crystal; system; theory; remark; result
aminated monoclinic HfO2(001), with 3.8 bridging NH2 and 3.8 bridging OH per nm²; reaction N-H* + MoO2Cl2 → N-MoO2Cl* + HCl (first ligand exchange), slab model with a 1.06 nm² lateral cell; ωB97M-V//r2SCAN+rVV10; "r2SCAN+rVV10 missed its lab check on barriers; a higher saddle may lie on the way; a lower path may exist; the path ends above the lowest product, and the step's own rise may be far lower"; overall barrier (largest rise from any state to a later one, desorption included) 2.15 eV
glassy HfF4; ligand transfer F* + In(CH3)3 → CH3* + InF(CH3)2, which hands CH3 to a top Hf atom (originally bonded to 6 F), periodic surface cell, 1.39 nm² in area; ωB97M-V//r2SCAN+rVV10; "r2SCAN+rVV10 missed its lab check on barriers; no saddle was found; one site of one small amorphous model; the barrier from the intact adsorbed state is unknown"; overall barrier (largest rise from any state to a later one, desorption included) 2.31 eV
β-Si3N4(0001) with respective NH2 and NH surface densities of 6.0 and 6.0 nm⁻²; "reaction N-Ta(NtBu)(NEt2)2* + N2H4 → N-Ta(NtBu)(NEt2)(NHNH2)* + HNEt2 (co-reactant's ligand exchange; following N-H* + Ta(NtBu)(NEt2)3 → N-Ta(NtBu)(NEt2)2* + HNEt2; the grafted Ta is bonded to one NH of the surface), simulation box cross-sectional area: 1.50 nm2"; HSE06-D3(BJ)//r2SCAN+rVV10; "r2SCAN+rVV10 missed its lab check on barriers; a higher saddle may lie on the way; includes a rearrangement after desorption"; overall barrier (largest rise from any state to a later one, desorption included) 1.06 eV
carbon ingress at the (0001) face of titanium; 1.9 C atoms/nm², from the lowest-energy site within 2.15 Å below the surface to the lowest-energy site at a depth of 2.15–4.3 Å; RPBE on rescaled rev-vdW-DF2 geometries; "the same calculation in rev-vdW-DF2 missed its lab check; magnetic, but relaxed without spin; a whole plane shifted sideways, so it may depend on the slab's size"; overall barrier (without zero-point energy) 1.43 eV
(10-10) surface of ruthenium carrying 4.4 F per nm² on the terrace; etch step *RuO3 + *F → RuO3F(g) (the Ru is an adatom, and takes F from the terrace), periodic surface cell, 0.92 nm² in area; r2SCAN+rVV10; "not checked against measurements; its electronic state is in doubt; r2SCAN+rVV10's magnetism here may be an artefact; the open-shell product is less sure; the saddle may be that of another motion"; overall barrier (largest rise from any state to a later one, desorption included) 7.09 eV
Ge(100)-(2×1) with each dimer carrying OH on one atom and H on the other, OH always on the same side of the row; reaction O-H* + Zr(NMe2)4 → O-Zr(NMe2)3* + HNMe2 (first ligand exchange), slab model with a 1.28 nm² lateral cell; RPBE//r2SCAN+rVV10; "r2SCAN+rVV10 missed its lab check on barriers; no saddle was found; the barrier from the intact adsorbed state is unknown"; overall barrier (largest rise from any state to a later one, desorption included) 0.00 eV
α-cristobalite SiO2(101) with a single-silanol surface concentration of 4.9 × 10¹⁴ cm⁻²; "reaction O-In(NMe2)2* + NH3 → O-In(NH2)(NMe2)* + HNMe2 (co-reactant's ligand exchange; following O-H* + In(NMe2)3 → O-In(NMe2)2* + HNMe2; the grafted In is bonded to one O and one OH of the surface), simulation box cross-sectional area: 1.63 nm2"; HSE06-D3(BJ)//r2SCAN+rVV10 with a ωB97M-V cluster correction; "r2SCAN+rVV10 missed its lab check on barriers; a barrierless path may exist; a higher saddle may lie on the way; a lower path may exist; the path ends above the lowest product, and the step's own rise may be far lower; the saddle covers only a later part of the step; the starting surface has a lower form"; overall barrier (largest rise from any state to a later one, desorption included) 1.60 eV